Simulation summary

Within r²SCAN+rVV10, monoclinic CdAg2GeTe2S2 (space group C2, no. 5) is found to have a B0 of 48 GPa.
Within DFT (r2SCAN), Ta2V3C4 (space group C2/m) is found to have a B0 of 265 GPa.
cubic Cu2Si (space group Fm-3m, no. 225) was studied in DFT (r2SCAN), where its B0 equals 130 GPa.
Within DFT (r2SCAN), orthorhombic Sn3Ga3La2 (space group Pmmm, no. 47) is found to have a B0 of 59 GPa.
Within r²SCAN+rVV10, rhombohedral Be3ScAs3 (space group R-3, no. 148) is found to have a B0 of 83 GPa.
monoclinic Nb3Dy2Si4 (space group P2_1/c, no. 14) was studied in DFT (r2SCAN), where its B0 equals 148 GPa.
Within DFT (r2SCAN), monoclinic In3Au2La (space group C2/m, no. 12) is found to have a B0 of 74 GPa.
monoclinic BiLuO4 (space group P2/c, no. 13) was studied in DFT (r2SCAN), where its B0 equals 148 GPa.